Calculated properties

crystal	case	functional	remark	result
HCHO(a) → HCO(a) + H(a) on the (110) face of CsCl-prototype RuSi terminated by both Ru and Si	-	optB88-vdW//rev-vdW-DF2	not checked against measurements	reaction energy with each species adsorbed separately 0.25 eV
a-HfO₂ (6.7 OH/nm²)	reaction C6H6N* + H2 → aniline + H* at a full inhibitor layer of aniline (bound by aniline + OH* → C6H6N* + H2O; 4.2 per nm²), 1.19 nm² surface unit cell	HSE06-D3(BJ)//r²SCAN+rVV10	r2SCAN+rVV10 missed its lab check on layers' densities and losses; one patch of a glass that a learned potential made	adsorbed-product state energy with respect to the isolated reactants 0.85 eV; reaction energy to the fully separated products, referenced to the separated reactants 1.59 eV; reaction energy for desorption of the gaseous product 0.74 eV